{"formula": "potassium germanium iodide (KGeI3)", "sg": "R3m", "xc": "LDA", "remark": "without LO-TO splitting", "maximum zone-center phonon frequency (no LO-TO splitting) [1/cm]": 126}
{"formula": "strontium hydride fluoride (SrHF)", "sg": "F-43m", "xc": "LDA", "remark": "without LO-TO splitting", "maximum zone-center phonon frequency (no LO-TO splitting) [1/cm]": 871}